First-principles data

Al2O3, recoiling O atom, corundum structure, bonded to 4 Al, 190-atom cell at 0 K, kicked along [-0.77 -0.23 1 0.05], 53° from pointing at a bonded neighbour, on a line that passes 0.6 Å from the O atom 2.5 Å ahead, one trajectory after a recoil of 24.8 eV
functional: PBEsol on r²SCAN geometries
remark: not checked against measurements
energy stored in the relaxed damage: 10.60 eV

wurtzite-structure (B4) CoO(0001) with 5.7 bridging OH per nm², standing in for the native oxide of cobalt, full inhibitor layer of butanethiol (bound by BuSH + OH* → C4H9S* + H2O), A = 1.40 nm², θ = 5.7 molecules nm⁻²
functional: r²SCAN+rVV10
remark: this method missed its lab check on layers' densities and losses
mean reaction energy per molecule: -0.83 eV
reaction energy of putting back the most weakly held molecule: -0.90 eV

the reaction Mo(N(CH3)2)* → Mo(CH3NCH2)* + H* on Si-terminated tetragonal MoSi2(112)
functional: harmonic transition-state theory on r²SCAN+rVV10//rev-vdW-DF2
remark: the same calculation in rev-vdW-DF2 missed its lab check on barriers; the barrier may be too low, as DFT didn't follow the whole path
log10 of the forward rate constant in s⁻¹ (200 °C): 8.6
log10 of the forward rate constant in s⁻¹ (300 °C): 9.3
log10 of the forward rate constant in s⁻¹ (400 °C): 9.8
log10 of the backward rate constant in s⁻¹ (300 °C, per site at unit coverages): 6.5

Rh thermal ALD on Rh(111) with an (EtCp)Rh(cod)–HI–H2 pulsing sequence, doses: 10 Pa for 2 s then 100 Pa for 10 s then 100 Pa for 10 s, with 5 s purges, cod: 1,5-cyclooctadiene
functional: a mean-field microkinetic model on rev-vdW-DF2 (worse than guessing on published processes)
remark: this model missed its lab check; the model has no sink for the precursor's carbon, so any that stays limits growth; no growth of Rh; that may be false, as this functional puts deposition too far uphill
net Rh growth per cycle (100 °C): 0.00 atoms/nm²

dimer-reconstructed Si(100)-(2×1) surface with each dimer atom capped by one Cl, etch step (*Ge)SiCl3 + HCl(g) → *GeH + SiCl4(g) (HCl breaking the last Si-Ge back bond; once the site has reacted with 2 Cl2; Ge in place of two of the site's Si neighbours), surface area of 1.18 nm² per cell
functional: rev-vdW-DF2//r²SCAN+rVV10
remark: not checked against measurements; includes the strain of a crowded layer; other bonds change too
reaction energy (from the separated reactants to the separated products): -2.43 eV
reaction energy (from the separated reactants to the adsorbed products, before desorption): -2.76 eV
desorption energy of the gaseous product: 0.33 eV

pristine GaAs(110), Cl atom (bonded to Mo; one of 2 alike) of intact adsorbed MoO2Cl2, at a coverage of 0.74/nm²
functional: r²SCAN ΔSCF on r²SCAN+rVV10 geometries
remark: not checked against measurements; less sure, as electrons probably drifted into a level that the hole pulls down
core-level Cl 2p3/2 binding-energy shift (relative to Cl bonded to Mo in gaseous MoO2Cl2): -3.25 eV
final-state (screening) part of the Cl 2p3/2 shift (relative to Cl bonded to Mo in gaseous MoO2Cl2): -2.09 eV

the aqueous cleavage of the Si-H bond of SiH(SiH3)2-H (a cluster model of silicon) by OH⁻, 3 further explicit waters, etchant at 1 mol/L, associative path
functional: ωB97M-V/SMD//B3LYP-D4
remark: this method missed its lab check
Gibbs energy of the reactant complex relative to the separated reactants (25 °C): 30.4 kJ/mol
Gibbs energy of the first transition state relative to the separated reactants (Si-O forms, 25 °C): 45.0 kJ/mol
Gibbs energy of the first intermediate relative to the separated reactants (adduct, 25 °C): 34.9 kJ/mol
Gibbs energy of the second transition state relative to the separated reactants (Si-H breaks, 25 °C): 65.7 kJ/mol
Gibbs energy of the second intermediate relative to the separated reactants (with the bond broken and a new group on the center, 25 °C): 59.5 kJ/mol
Gibbs energy of the product complex relative to the separated reactants (25 °C): -58.3 kJ/mol

aluminum–cadmium neutral-atom pair in isolation, different orbitals for different spins, lowest state found
functional: scalar-relativistic MP2
remark: unlike r2SCAN's
net number of unpaired spins (1.5 Å apart): 1

wurtzite AlN co-doped with Zn on 4.17% of cation sites and O on 4.17% of anion sites, zero stress, one Al46Zn2N46O2 special quasirandom structure (SQS), single-domain
functional: DFT-LDA
remark: not checked against measurements
piezoelectric constant e33: 1.62 C/m²
piezoelectric constant e31: -0.63 C/m²
piezoelectric constant e15: -0.36 C/m²
piezoelectric constant e31,f of a clamped film: -1.13 C/m²

alpha-quartz SiO2 (P3221), F on O's site next to a vacancy of Si, charge +1, C1 symmetry, atom: the defect's O, with 1 O and 1 Si as neighbours
functional: r²SCAN
remark: further local modes may be missing
single-atom (Einstein) wavenumber (stiffest axis, with all other atoms held): 752 cm-1
single-atom (Einstein) wavenumber (middle axis, with all other atoms held): 580 cm-1
single-atom (Einstein) wavenumber (softest axis, with all other atoms held): 350 cm-1

Sb adatom on a free-standing 1H-WSe2 monolayer with two neighbouring V_Se2 column vacancies, top and bottom Se missing in each
functional: r²SCAN+rVV10
remark: not checked against measurements; leaving the opening costs more
barrier to pass through the sheet from where it lands: 1.61 eV

gaseous tris(dimethylamido)aluminium (Al(NMe2)3), N atom (bonded to 2 C and Al; one of 3 alike), molecule in vacuo
functional: r²SCAN ΔSCF on r²SCAN+rVV10 geometries
remark: its lab check passed, but lacked some of these elements
core-level N 1s binding energy (from the vacuum level, calibrated to one measured line): 403.43 eV
core-level N 1s binding-energy shift (relative to N bonded to 3 H in gaseous NH3): -2.09 eV
initial-state part of the N 1s shift (relative to N bonded to 3 H in gaseous NH3): -0.27 eV
final-state (screening) part of the N 1s shift (relative to N bonded to 3 H in gaseous NH3): -1.82 eV

octafluorocyclobutane adsorbed on bare CoSi2(111), ending in a Si-Co-Si trilayer, molecular adsorption, coverage 0.91 nm⁻²
functional: r²SCAN+rVV10
deformation energy of the surface: 0.00 eV
deformation energy of the adsorbate: 0.00 eV
interaction energy of the deformed adsorbate and surface: -0.33 eV
nonlocal dispersion term of the adsorption energy: -0.28 eV

amorphous InGaZnO4 of low density (5.24 g/cm³), Zn atom (bonded to 3 O and 1 H; to 4 O without the defect; 1.72 Å from the defect) at an O vacancy holding one H (charge -1; as H on metal; the missing O was bonded to 1 In, 1 Ga and 1 Zn; nearest metals Ga at 1.7 Å, Zn at 1.9 Å, Zn at 2.9 Å, In at 3.2 Å and In at 3.6 Å)
functional: r²SCAN
remark: not checked against measurements; a learned potential made the glass; it may ionize in a larger cell; metals trap two of the electrons, and in HSE06 such forms are almost never as stable as charge +1; without the cell's charged background, about 0.2 eV higher per unit of positive charge; with the core hole its sign may differ
initial-state Zn 1s binding-energy shift (relative to its element's mean in the defect-free film): 0.53 eV
initial-state Zn 1s binding-energy shift (relative to the same atom without the defect): 0.76 eV

the gas-phase ligand exchange In(CH3)3 + SiCl4 → In(CH3)2Cl + SiCl3CH3
functional: PBE0-D3(BJ)//ωB97X-D3(BJ)
remark: not checked against measurements
reaction enthalpy at 298 K: -96.5 kJ/mol

Si–H bond-breaking reaction of SiH2F-H with water in the aqueous phase, associative pathway in pure water, 3 extra explicit H2O
functional: PBE0-D3(BJ)/SMD//B3LYP-D4
remark: this method missed its lab check; the change with temperature is unreliable
log10 of the Eyring rate per bond in s⁻¹ (80 °C, in pure water): 2.7
log10 of the Eyring rate per bond in s⁻¹ (160 °C, in pure water): 3.4